Task: estimate the PET-OMat-S (machine-learned potential) result for tetragonal ScHfZnIn (P4mm).
Answer: K_0 84 GPa

Task: estimate the HSE06+D3(BJ) result for tetragonal Lu3BiO4Br4 (I4mm).
Answer: K_0 46 GPa

Task: estimate the PET-MAD-S 1.6 (machine-learned potential) result for Rb4SiCN4 (C2/m).
Answer: K_0 24 GPa

Task: estimate the HSE result for orthorhombic Ti3Ta2NbW3Al3 (Imm2).
Answer: K_0 193 GPa

Task: estimate the GGA-PBEsol result for CaCdOTe (P63mc).
Answer: K_0 52 GPa

Q: What does SevenNet-l3i5 (machine-learned potential) give for rhombohedral ordered Cd0.2Hg0.8Se0.2Te0.8 (R3m)?
A: The K_0 is 34 GPa.

Q: What does PET-OMAD-S (machine-learned potential) give for Pd3In2S2 (R-3m)?
A: The K_0 is 81 GPa.

Task: estimate the GGA-PBEsol result for trigonal Co2AlGe2 (P-3m1).
Answer: K_0 157 GPa

Task: estimate the GGA-PBEsol result for hexagonal Ti4AsInN2 (P-6m2).
Answer: K_0 164 GPa

Q: What does GGA-PBEsol give for Ca4Sn2TeSe5 (C2/m) (remark: doubtful: it relaxed to a cell whose proportions differ from the given one's by over 8%)?
A: The K_0 is 50 GPa.

Q: What does GGA-PBEsol give for tetragonal NaAgCdPbO4 (I-4)?
A: The K_0 is 72 GPa.

Task: estimate the GGA-PBEsol result for trigonal ordered Mg4.5Cd0.5In (P-3m1).
Answer: K_0 42 GPa

Q: What does SevenNet-0 (machine-learned potential) give for triclinic BaAlGaO4 (P1)?
A: The K_0 is 72 GPa.

Task: estimate the SevenNet-l3i5 (machine-learned potential) result for tetragonal AgZrPd2 (P4/mmm).
Answer: K_0 132 GPa

Task: estimate the GAM result for orthorhombic KAg2Cl3 (Immm).
Answer: K_0 22 GPa

Q: What does GGA-PBEsol give for SrZnAl2O5 (C2)?
A: The K_0 is 105 GPa.

Q: What does PET-OMat-S+D3(BJ) (machine-learned potential) give for monoclinic CaNb2O6 (C2/m)?
A: The K_0 is 97 GPa.

Task: estimate the GGA-PBEsol result for rhombohedral ordered In0.5Ga0.5AlO3 (R3m).
Answer: K_0 202 GPa

Task: estimate the PET-OMAD-S (machine-learned potential) result for rhombohedral RbIrS2 (R-3m).
Answer: K_0 79 GPa

Q: What does GGA-PBEsol give for hexagonal Rb2NaP (P63/mmc)?
A: The K_0 is 16 GPa.

Q: What does GGA-PBEsol give for tetragonal BaSr2Ga (P4mm)?
A: The K_0 is 17 GPa.

Task: estimate the PET-OMat-S (machine-learned potential) result for Y2Mn3FeAl4C2 (Fmmm).
Answer: K_0 139 GPa

Q: What does GGA-PBEsol give for rhombohedral ordered Pd3Te1.5Se0.5 (R3)?
A: The K_0 is 97 GPa.

Task: estimate the PET-OMat-S (machine-learned potential) result for orthorhombic Cu2PbSeTe2 (Cmc21).
Answer: K_0 44 GPa

Q: What does GGA-PBEsol give for scheelite-type CaMoO4 (I41/a)?
A: The K_0 is 82 GPa.
As measured, CaMoO4 (I41/a) has a bulk modulus of 81.5 GPa (single crystal, 298 K, Reuss value from single-crystal elastic constants).

Q: What does PET-OMat-S (machine-learned potential) give for tetragonal PrRhSi (P4/nmm)?
A: The K_0 is 55 GPa.

Q: What does HSE give for trigonal ScZn2 (P-3m1)?
A: The K_0 is 78 GPa.

Q: What does r²SCAN give for rhombohedral GdAuF6 (R-3) (remark: doubtful: it relaxed to a cell whose proportions differ from the given one's by over 8%)?
A: The K_0 is 17 GPa.

Q: What does GGA-PBEsol give for SnGe5C2 (R3m)?
A: The K_0 is 79 GPa.

Q: What does PET-OMAD-S+D3(BJ) (machine-learned potential) give for tetragonal AgHg2GaTe4 (I-42m)?
A: The K_0 is 48 GPa.

Q: What does GGA-PBEsol give for tetragonal Zr2TiNbN4 (I4/mmm)?
A: The K_0 is 289 GPa.

Q: What does PET-OMAD-S (machine-learned potential) give for orthorhombic ordered ZnS0.25Se0.5Te0.25 (Amm2)?
A: The K_0 is 60 GPa.